First-principles data

Within r2SCAN+D3(BJ), substitutional copper on the gold site (next to 4 Ag and 8 Au) in Ag4Au5 (I4/mmm) (1-in-15 replacement) is found to have a substitutional energy of 0.3 eV.